DFT results

Ba2Ag5SbSe5S (No. 8)
functional: BEEF-vdW
mean electron effective mass: 0.53 electron masses

ZrHf2SSe5 (No. 156)
functional: DFT (PBEsol)
remark: doubtful: the gap is so narrow that the bands may be inverted
mean electron effective mass: 0.46 electron masses

Na2Ca2PAs (No. 99)
functional: DFT-LDA
remark: doubtful
mean electron effective mass: 0.23 electron masses

LiAgPb2I6 (No. 146)
functional: TASK
mean electron effective mass: 0.68 electron masses

AgZn2InS4 (No. 121)
functional: AM05
mean electron effective mass: 0.14 electron masses

Ga2Si4O11 (No. 2)
functional: r²SCAN+rVV10
mean electron effective mass: 0.50 electron masses

bismuth orthoniobate (BiNbO4) (No. 88)
functional: DFT-LDA
mean electron effective mass: 0.95 electron masses

KHSe (I4mm)
functional: GLLB-SC
mean electron effective mass: 0.47 electron masses

Ba4Ca2HfO8 (I4/mmm)
functional: r2SCAN meta-GGA
mean electron effective mass: 0.55 electron masses

Sr2BiSbO6 (No. 148)
functional: DFT (PBEsol)
mean electron effective mass: 0.49 electron masses

Na4SrP2 (No. 166)
functional: TASK
mean electron effective mass: 0.26 electron masses

HfSi3C4 (No. 160)
functional: DFT (PBEsol)
mean electron effective mass: 0.72 electron masses

CsNaNb2O6 (Pm)
functional: SG4
remark: doubtful
mean electron effective mass: 0.50 electron masses

Si2Sb2Te3Se3 (No. 1)
functional: optPBE-vdW
mean electron effective mass: 0.14 electron masses

Ag2TaAsO6 (P-1)
functional: DFT (PBEsol)
mean electron effective mass: 0.58 electron masses

AgBiSTe (No. 160)
functional: r2SCAN meta-GGA
remark: doubtful
mean electron effective mass: 0.23 electron masses

LiLuOS (No. 129)
functional: mTASK
mean electron effective mass: 0.41 electron masses

SiGeTe2I2 (No. 2)
functional: r²SCAN+rVV10
mean electron effective mass: 0.17 electron masses

In2AlGaS2Se2 (No. 6)
functional: r²SCAN+rVV10
mean electron effective mass: 0.21 electron masses

LiLuNiSn (No. 216)
functional: OFR2
mean electron effective mass: 0.70 electron masses

ordered MgSe0.5Te0.5 (No. 123)
functional: GLLB-SC
mean electron effective mass: 0.28 electron masses

scandium orthoaluminate (ScAlO3) (No. 167)
functional: MN15-L
mean electron effective mass: 1.58 electron masses

Sc2Ge2S7 (No. 12)
functional: optB86b-vdW
mean electron effective mass: 0.28 electron masses

K2TiCl2I4 (No. 12)
functional: r2SCAN meta-GGA
remark: doubtful
mean electron effective mass: 1.59 electron masses

CsBaGaCl6 (No. 149)
functional: DFT (PBEsol)
mean electron effective mass: 0.83 electron masses

MgCd2ZnS3O (No. 6)
functional: rMS-RPBEl
mean electron effective mass: 0.19 electron masses

RbPbTlBr6 (P312)
functional: DFT (PBEsol)
mean electron effective mass: 0.97 electron masses

CsRbAu2Br2F4 (Cm)
functional: DFT (PBEsol)
remark: doubtful
mean electron effective mass: 7.05 electron masses

MgPb3SeTe3 (No. 160)
functional: DFT (PBEsol)
mean electron effective mass: 0.38 electron masses

Mg2CdC3N6 (No. 12)
functional: MGGAC
mean electron effective mass: 0.89 electron masses

In4BiSb3S12 (No. 6)
functional: r²SCAN+D3(BJ)-ATM
mean electron effective mass: 0.44 electron masses

Cs4CuAg3Po4 (No. 121)
functional: r²SCAN+D3(BJ)-ATM
mean electron effective mass: 0.13 electron masses